| Compound | Symmetry | Case | Method | Remark | Surface energy [J/m2] |
|---|---|---|---|---|---|
| KMnP | P4/nmm, #129 | (1 0 0) face, film thickness 5.7 Å | PBE | not the ground state | 0.66 |
| ordered Hf0.5Ti0.5N | Pmmn, #59 | (0 1 0) face, film thickness 4.4 Å | rev-vdW-DF2 | doubtful: it includes the strain energy of another functional's geometry | 1.85 |
| orthorhombic Cu2GeSe3 | Imm2 | (100) surface, 4.0 Å film | PBEsol | - | 0.35 |
| zinc-blende CoN | - | (1 1 0) face, film thickness 7.5 Å | PET-OMat-S (machine-learned potential) | - | 1.08 |
| SnSiO4 | Pmn21 | (100) surface, 7.4 Å film | PET-OMAD-S+D3(BJ) (machine-learned potential) | - | 1.98 |
| CuAl3 | Pm-3m, #221 | (1 1 1) face, film thickness 9.0 Å | r2SCAN+rVV10 | doubtful: it includes the strain energy of another functional's geometry | 0.97 |
| ordered Ga0.6Al0.4As0.2Sb0.8 | Imm2, #44 | (1 0 0) face, film thickness 6.4 Å | PBE | doubtful: it includes the strain energy of another functional's geometry | 0.52 |
| thortveitite-type Mg2As2O7 | C2/m, #12 | (1 1 0) face, film thickness 10.4 Å | r²SCAN | doubtful: the cells may differ in a second way, such as a distortion that only some of them made, so their differences needn't come from the stated change | 0.58 |